DFT results

DD-r2SCAN gives Si on Hf's site next to Ti on Hf's site in HfSiO4 [I41/amd] (in its lowest form at each charge) (remark: not checked against measurements) a transition level above valence band (+1/0) of 1.53 eV, a pressure coefficient of the transition level's height above the valence band (+1/0) of 11 meV/GPa and a pressure coefficient of the transition level's depth below the conduction band (+1/0) of 13 meV/GPa.
harmonic transition-state theory on RPBE//rev-vdW-DF2 gives the reaction Al(CH3)2Cl* → Al(CH3)Cl* + CH3* on Al-terminated RuAl(100) precovered with 11.2 CO per nm² (1.07 nm² cell) (remark: the layer rearranges into a higher form than its reference, and a lower one may exist; the barrier may be far too high, as the top wasn't joined to the reactant; no saddle, as the path falls straight to the products; may be too fast, as any rise to the separated fragments isn't counted; the reactant is unbound in this method, so this means little) a log10 of the forward rate constant in s⁻¹ (200 °C) of -55.7, a log10 of the forward rate constant in s⁻¹ (300 °C) of -44.4 and a log10 of the forward rate constant in s⁻¹ (400 °C) of -36.4.
B3LYP-D4/C-PCM gives the first transition state in the aqueous cleavage of the Sn-O bond of SnF3-OSi(OH)3 (a cluster model of a silicate of Sn) by F⁻ (3 further explicit waters, etchant at 1 mol/L, a path on which the metal first binds the new group; at this point: Sn-F forms and 2 H transfers) a Sn-O distance (bond to the leaving group) of 1.979 Å, a magnitude of the imaginary frequency of 96 cm-1, a Sn-F distance (forming bond) of 3.118 Å and an angle between the forming bond and the bond to the leaving group of 71 degrees.
DD-PBE0 on HSE06 geometries predicts that substitutional gold in cubic diamond (carbon) (charge +1, spin 1, about C3v symmetry, nucleus: C with 4 C at 1.51 to 1.56 Å and 1 Au at 2.52 Å, 2.52 Å from the atom with the most spin, mean of 3 alike) has an isotropic ¹³C hyperfine coupling a of -6.60 MHz, an axial ¹³C hyperfine coupling b (A∥ = a + 2b) of 0.53 MHz and a net spin on the atom (in its Voronoi cell) of -0.002 electrons.
PBEsol on HSE06 geometries gives chromium on the zirconium site in m-zirconia (charge 0, spin 1, about C1 symmetry, nucleus: O with 1 Cr at 1.79 Å and 2 Zr at 2.25 to 2.27 Å, 1.79 Å from the atom with the most spin) an isotropic ¹⁷O hyperfine coupling a of 3.94 MHz, an axial ¹⁷O hyperfine coupling b (A∥ = a + 2b) of -6.46 MHz, a quadrupole coupling eQVzz/h of ¹⁷O of 3.10 MHz and a net spin on the atom (in its Voronoi cell) of -0.022 electrons.
DFT (r2SCAN) predicts that Hf0.5Zr0.5O2:(Al,F) in the polar Pca2₁ phase, 6.25% cation-site Al and 3.12% anion-site F (stress-free, one quasi-random Hf15Zr15Al2O62F2 cell, single domain, axis 1 the long one and 3 along the polarization as counted from fluorite) (remark: not checked against measurements) has a piezoelectric constant e33 of -1.44 C/m², a piezoelectric constant e31 of -2.44 C/m², a piezoelectric constant e32 of -1.73 C/m², a piezoelectric constant e15 of -0.48 C/m² and a piezoelectric constant e24 of 0.57 C/m².
r2SCAN-D4//ωB97X-D3(BJ) (ωB97X-V for some structures) predicts that the gas-phase oxidative addition Ru(cymene) + HF → RuH(cymene)F (cymene: p-cymene) (remark: the same calculation in ωB97M-V missed its lab check on transition metals' reaction enthalpies) has a reaction enthalpy at 298 K of -210.1 kJ/mol.
DFT (PBEsol) predicts that the O interstitial at the coincidence-lattice interface between C54 TiSi2(001) and N-terminated TiN(111) (one solute atom per 1.38 nm², matched at 7:19 surface cells, rotated by 4.2°, TiN strained by -3.1% and -3.6%, with a the shortest axis and c the longest) (remark: not checked against measurements; an idealized interface, with no sites tried inside the TiN) has a segregation energy from an interstitial site in bulk TiSi2 (negative if bound) (most stable site) of -2.42 eV.
HSE06 on r2SCAN geometries gives Sn substituting for Ga at the As core of a 90° Shockley partial in GaAs (gallium arsenide) [F-43m] (Burgers vector 1/6⟨112⟩, line along ⟨110⟩, glide plane (111), core structure: glide set, with the double-period reconstruction, one defect per 16.0 Å of line) (remark: not checked against measurements; includes the potential of a charged line, which depends on the cell) a transition level above the bulk valence band (+1/-1, at the core) of 0.66 eV, a transition level above the bulk valence band (-1/-2, at the core) of 0.68 eV and a transition level above the bulk valence band (-2/-3, at the core) of 0.92 eV.
DFT (PBEsol) predicts that the band of the C-C stretch of CH3 bonded to C (mixed with the rock of CH3 bonded to C; one mode per cell) at the reacting site before the step O-H* + O-Ru(EtCp)* → (O)2Ru* + EtCpH (earlier: Ru(EtCp)(dmpd) binds at O-H and loses dmpd as Hdmpd; dmpd = 2,4-dimethylpentadienyl) on a-SiO2 (4.1 OH/nm²) (1.5 nm² cell) (remark: not checked against measurements; one small patch, and a learned potential made the glass; rough, from few k-points) has an infrared intensity (per cell, summed over both in-plane directions) of 20 km/mol.
DFT (r2SCAN) predicts that a pair made of niobium on the molybdenum site and interstitial hydrogen in 2H-molybdenum disulfide (2H polytype, at the measured lattice, charge 0) has a Bader charge of S (one atom 3.9 Å from the defect's centre, the higher in value of 2 sorts there) of -0.63 e, a Bader charge of S (mean over 2 atoms 4.0 Å from the defect's centre) of -0.66 e and a Bader charge of Mo (mean over 2 atoms 4.3 Å from the defect's centre) of 1.23 e.
HSE06+rVV10 on r2SCAN+rVV10 geometries gives single V atom on unsupported 1H-phase MoSe2 monolayer with a pore left by removing one Mo and its full shell of six Se (where it lands, in a periodic sheet of 74 atoms) a highest filled level relative to the vacuum (on the atom's side) of -5.54 eV and a lowest empty level relative to the vacuum (on the atom's side) of -4.84 eV.
DFT (r2SCAN) gives molybdenum on the palladium site in Pd2Si (palladium silicide) [P-62m] (the lowest of the inequivalent sites) a Bader charge of Mo of 0.65 e, a magnetic moment of Mo of 0 μB, a relaxation volume of 1.4 Å³, a shortest Mo-Si distance of 2.60 Å and a shortest Mo-Pd distance of 2.82 Å.
rev-vdW-DF2 predicts that SiBrCH3* → SiCH3* + Br* on the Si/Ti-terminated C54-TiSi2(131) surface (lattice parameters a < b < c) (remark: this method missed its lab check) has an activation barrier from the adsorbed reactant of 0.05 eV.
DFT (r2SCAN) gives one C atom captured by the Nb monovacancy in NbN (niobium nitride) [P-6m2] (C next to 1 N, host N displaced off the lattice sites) (remark: not checked against measurements) a binding energy of interstitial C to the vacancy (positive if they attract, without zero-point energy) of 2.16 eV and a binding energy of interstitial C to the vacancy (positive if they attract, with zero-point energy) of 2.17 eV.
DFT (r2SCAN) predicts that a Zn atom (bonded to 5 O; 3.52 Å from the defect) at an O vacancy with one H 4.2 Å away (charge -1; as H on metal; the missing O was bonded to 4 Zn; the metals nearest to the vacant site are Zn at 1.5 Å, Zn at 1.7 Å, In at 2.1 Å, Zn at 2.7 Å and Zn at 3.3 Å) in amorphous phase of In-Ga-Zn-O with 1:1:4 cation stoichiometry (remark: not checked against measurements; a learned potential made the glass; it may ionize in a larger cell; metals trap two of the electrons, and in HSE06 such forms are almost never as stable as charge +1; without the cell's charged background, about 0.2 eV higher per unit of positive charge; with the core hole its sign may differ) has an initial-state Zn 1s binding-energy shift (relative to its element's mean in the defect-free film) of -0.33 eV and an initial-state Zn 1s binding-energy shift (relative to the same atom without the defect) of 0.13 eV.
r2SCAN on r2SCAN+rVV10 geometries predicts that intact adsorbed SiH3(NEt2) on OH-terminated amorphous HfO2 (6.7 OH nm⁻²) (coverage 0.84 per nm²) (remark: one small patch, and a learned potential made the glass) has a shift of the vacuum level by the adsorbate (relative to the adsorbate-free surface) of -0.34 eV.
hybrid DFT (HSE06) predicts that a pair made of carbon on the nitrogen site and magnesium on the aluminum site in w-aluminum nitride (charge 0, spin 1, about Cs symmetry, nucleus: Mg with 3 N at 1.99 Å and 1 C at 2.24 Å, part of the defect, 2.24 Å from the atom with the most spin) (remark: the ground state is unsure) has a quadrupole coupling eQVzz/h of ²⁵Mg of 20.3 MHz, a field-gradient asymmetry η of 0.03, a net spin on the atom (in its Voronoi cell) of 0.061 electrons, a net p spin on the atom (in its PAW sphere) of 0.012 electrons and a net d spin on the atom (in its PAW sphere) of 0.007 electrons.
LC-ωPBE-D3(BJ)/SMD//B3LYP-D4 predicts that the aqueous oxidation of the Si-H bond of SiH2(CH3)-H (a cluster model of hydrogen-rich SiC or SiCO) by peracetic acid (3 further explicit waters, etchant at 1 mol/L, multistep oxidation) (remark: this method missed its lab check; the change with temperature is unreliable) has a log10 of the Eyring rate per bond in s⁻¹ (80 °C, 1 mol/L of etchant) of -11.6.
DFT (r2SCAN) predicts that a Ge dangling bond (backed by two Ge and one O) with added NH2 near the interface of Al2O3 on Ge(001) (0.8 Å into the Ge from interface 1, the upper (001) face of Ge against Al2O3) (remark: one site in one model; shallow levels aren't counted; a lower structure may be missing; the passivant also bonds to other atoms) has a stable charge across the gap of Ge of 0.00 e.
ωB97M-V/C-PCM//B3LYP-D4 gives the aqueous cleavage of the Si-N bond of SiF3-NHSiH3 (a cluster model of silicon nitride) by water (6 further explicit waters, in pure water, associative path) (remark: this method missed its lab check; rough, as its top isn't a saddle; ωB97M-V's Si-N barriers are far below those from measured etch rates) a Gibbs energy barrier at 25 °C (largest rise from the reactants or any minimum reached first) of 31.9 kJ/mol and a log10 of the Eyring rate per bond in s⁻¹ (25 °C, in pure water) of 7.2.
ωB97X-D3(BJ) predicts that gaseous Re(HCOO)Cl4 has a dipole moment of 1.98 D.
RPBE//rev-vdW-DF2 gives Al(dmap)Cl2 adsorbed on Al/Cu-terminated η2-CuAl(001) (axes b < c < a) (dmap: 1-dimethylamino-2-propoxide) (remark: the same calculation in rev-vdW-DF2 missed its lab check) an adsorption energy (negative if bound) of -0.41 eV and a formation energy (against Al(s), CH4(g), H2O(g), NH3(g), HCl(g) and H2(g)) of 1.69 eV.
BEEF-vdW on rev-vdW-DF2 geometries predicts that an ordered monolayer of the phosphonic acid C12H24F3O3P (R-PO(OH)2 → RPO3H* + ½ H2, R = 12,12,12-trifluorododecyl) on clean Ir(111) single-crystal surface (3.14 molecules per nm², 1 per cell) (remark: not checked against measurements) has a work function of the uncoated surface of 5.72 eV.
RPBE//rev-vdW-DF2 predicts that the reaction RuO4* → RuO3* + O* on Ru/Si-terminated CsCl-type RuSi(110) precovered with 12.3 O per nm² (0.97 nm² cell) (remark: the surface itself rearranges; the layer rearranges into a higher form than its reference, and a lower one may exist; an adsorbed state may be short-lived; the layer has a lower arrangement that the search missed; the barrier may be too high, as the path starts above the reactants' lowest state; the search may have missed a lower arrangement of the layer; may include a further rebuilding of the surface; an earlier saddle may be higher) has an activation barrier from the adsorbed reactant of 0.60 eV.
hybrid DFT (HSE06) gives cation-codoped polar orthorhombic ZrO2 containing Sc (12.5% of cation sites) and Mo (6.25% of cation sites) (stress-free, one quasi-random Zr26Sc4Mo2O64 cell) (remark: not checked against measurements) a calculated band gap (counting any defect levels) of 3.39 eV.
rev-vdW-DF2 predicts that the reaction SiH3CH3* → SiH2CH3* + H* on Si-terminated NbSi2(10-12) precovered with 5.2 I per nm² (1.53 nm² cell) (remark: this method missed its lab check on clean surfaces' barriers; the surface itself rearranges; an adsorbed state may be short-lived; the layer rearranges into a higher form than its reference, and a lower one may exist) has an activation barrier from the adsorbed reactant of 0.07 eV.
HSE06 on r2SCAN geometries predicts that an O atom (bonded to 1 Ga and 3 Zn; 2.62 Å from the defect) at an O vacancy (charge 0; the missing O was bonded to 2 Ga and 1 Zn; nearest metals Ga at 1.3 Å, Ga at 1.5 Å, Zn at 2.6 Å, Zn at 3.1 Å and Zn at 3.1 Å) in amorphous Ga-Zn-O with Ga:Zn = 1:5 (remark: such values missed their lab check; a learned potential made the glass) has a quadrupole coupling C_Q of ¹⁷O of 2.97 MHz.
PBE0-D3(BJ)/SMD//B3LYP-D4 predicts that Si–N bond cleavage in Si(NH2)(OH)2-NHSiH3 (a silicon nitride cluster model) by HF2⁻ with NH4⁺ in aqueous solution (3 further explicit waters, etchant at 1 mol/L, its parts already together, associative path) (remark: this method missed its lab check) has a Gibbs energy of the reactant complex relative to the separated reactants (25 °C) of -10.0 kJ/mol, a Gibbs energy of the first transition state relative to the separated reactants (Si-F forms, 25 °C) of 23.4 kJ/mol, a Gibbs energy of the first intermediate relative to the separated reactants (adduct, 25 °C) of -27.8 kJ/mol, a Gibbs energy of the second transition state relative to the separated reactants (H transfer, 25 °C) of 15.3 kJ/mol, a Gibbs energy of the second intermediate relative to the separated reactants (adduct, 25 °C) of -4.1 kJ/mol and a Gibbs energy of the third transition state relative to the separated reactants (H transfer, 25 °C) of 5.0 kJ/mol.
HSE06 on r2SCAN geometries predicts that an In atom (bonded to 5 O; 2.84 Å from the defect) at interstitial H (charge +1; as a hydroxyl; nearest metals In at 2.6 Å, In at 2.7 Å, In at 2.7 Å, In at 2.8 Å and In at 2.9 Å) in amorphous In-Zn-O with In:Zn = 1:1 (remark: such values missed their lab check, which had only other elements; a learned potential made the glass) has a quadrupole coupling C_Q of ¹¹⁵In of -252 MHz.
HSE06 on r2SCAN geometries predicts that an O atom (bonded to 2 In and 2 Zn; to 1 In and 2 Zn without the defect; 3.88 Å from the defect) at an O vacancy holding one H (charge +1; as H on metal; the missing O was bonded to 1 In and 3 Zn; nearest metals In at 1.8 Å, Zn at 2.1 Å, Zn at 2.2 Å, Zn at 2.2 Å and In at 3.3 Å) in amorphous In-Zn-O with In:Zn = 1:3 (remark: such values missed their lab check; a learned potential made the glass) has a quadrupole coupling C_Q of ¹⁷O of -1.74 MHz.
DFT (r2SCAN) predicts that ZnO (zinc oxide) [P6_3mc] (wurtzite structure, in biaxial tension in (10-10), equal strains in the plane, free along its normal) (remark: not checked against measurements; approximate; only a few wavevectors were tested) has a true stress at the first instability (an elastic one) of 21.5 GPa and an engineering biaxial strain at the first instability of 12.8 %.